Computed values

With PET-OMat-S+D3(BJ) (machine-learned potential), we obtain for rhombohedral GaBP2 in R3m (-1.5% (0001) biaxial strain) a frequency of the lowest Γ-point optical mode (negative values denote imaginary frequencies) of 126.6 cm-1.

Calculations on trigonal Ba2SrO3 in P-3m1 (P = 2 GPa) with DFT-PBE yield a ΔV/V of -2.569 %.